Q: What does HSE06 give for a neutral vacant S site (VS) (site 2 of 2) in Cd₃Zn₃S₄Se₂ (#115) (24-site supercell, all Δμ = 0 relative to the elemental phases) (remark: doubtful: it includes the strain energy of another functional's geometry)?
A: The defect formation energy is 2.98 eV.

Q: What does OFR2 give for a neutral vacant Y site (VY) (site 1 of 2) in Y₈Si₅As (#82) (28-site supercell, all Δμ = 0 relative to the elemental phases) (remark: doubtful: it includes the strain energy of another functional's geometry)?
A: The defect formation energy is 2.80 eV.

Q: What does rev-vdW-DF2 give for neutral Cd on the Sn site (CdSn) (site 1 of 2) in CdSnO₂ (#25) (24-site supercell, all Δμ = 0 relative to the elemental phases) (remark: doubtful: a label or description may not fit the structure that was computed)?
A: The defect formation energy is 1.48 eV.

Q: What does PET-OMat-S (machine-learned potential) give for neutral Ni on the Cu site (NiCu) in Ni₃CuAl₂ (#123) (24-site supercell, all Δμ = 0 relative to the elemental phases)?
A: The defect formation energy is 0.10 eV.

Q: What does GAM give for a neutral vacant Mg site (VMg) in ordered Mg₀.₅Zn₀.₅Sc (#123) (32-site supercell, all Δμ = 0 relative to the elemental phases) (remark: doubtful: it includes the strain energy of another functional's geometry)?
A: The defect formation energy is 2.39 eV.

Q: What does GGA-PBEsol give for a neutral Rh vacancy (8-fold site) in Rh3CuAl2 (P4/mmm) (24-atom cell, from the pure elements)?
A: The defect formation energy is 1.55 eV.

Q: What does GGA-PBEsol give for a neutral Li interstitial in CsRbHgF6 (P3m1) (27-atom cell, from the pure elements)?
A: The defect formation energy is -5.08 eV.

Task: estimate the r2SCAN+D3(BJ) result for a neutral F interstitial in Hf2Pt2Se5Te3 (Pm) (24-atom cell, from the pure elements).
Answer: defect formation energy -2.17 eV